DFT results

Ti4FePd3 (P4/mmm, tetragonal); GGA-PBEsol; minimum optical phonon frequency ω_min at the Γ point (imaginary modes negative): 54.54 cm⁻¹
Pd3ZnIn2 (P4/mmm, tetragonal); GGA-PBEsol; minimum optical phonon frequency ω_min at the Γ point (imaginary modes negative): 74.23 cm⁻¹